First-principles data

With transition-state theory on r2SCAN+rVV10 (no better than guessing on published processes), we obtain for the initial uptake of GeCl4 with no inhibitor on Si0.5Ge0.5(100)-(2×1), with one Cl on each dimer atom versus amorphous SiO2 with 4.1 OH per nm² (precursor at 10 Pa) (remark: this method missed its lab check on sticking probabilities; first steps on ideal surfaces, not a film's selectivity; one patch of a glass that a learned potential made; the limits are for a further step that takes 1 s or no time; the reference surface relaxed to a lower form; the slab has a lower form; this approach missed its lab check on selectivity; uptake on Cl-terminated SiGe may be too low; uptake on SiO2 may be too high) a lower bound of the base-10 logarithm of the relative uptake rate on chlorine-terminated SiGe versus SiO2 at 500 °C of -15.5, a lower bound of the base-10 logarithm of the relative uptake rate on chlorine-terminated SiGe versus SiO2 at 600 °C of -15.2, an upper bound on log10 of the uptake rate ratio of Cl-terminated SiGe to SiO2 at 500 °C of -13.9 and an upper bound on log10 of the uptake rate ratio of Cl-terminated SiGe to SiO2 at 600 °C of -12.2.